When hexagonal IrGa₂Al₆ [P6̄2m, hexagonal] is calculated with r2SCAN meta-GGA, the unscreened free-carrier plasma energy ħω_p is 6.66 eV, the unscreened plasma energy (minimum over polarisation directions) is 5.27 eV, the lowest-energy plasmon is 17.09 eV, the solar absorptance at zero transmittance is 33 %, the visible transmittance T_vis at a film thickness of 10 nm is 10 % and the spectral width of the hyperbolic regime is 0.00 eV. When monoclinic Ba₂ThRuO₆ [C2/m, monoclinic] is calculated with r2SCAN meta-GGA, the net spin moment is 0.00 μ_B/atom. We ran r²SCAN with spin–orbit coupling on orthorhombic HgCd₂Te₂Se [Cmc2₁, orthorhombic] and found that its r²SCAN energy gap with spin-orbit interaction is 0.43 eV. When orthorhombic PbPa₂F₁₁ [Ibam, orthorhombic] is calculated with r2SCAN meta-GGA, the electron occupation of the 5f subshell per protactinium atom is 1.5, the occupied Pa 5f band center relative to the Fermi level is -4.25 eV, the electron occupation of the 2p subshell per fluorine atom is 5.4 and the occupied F 2p band center relative to the Fermi level is -6.15 eV.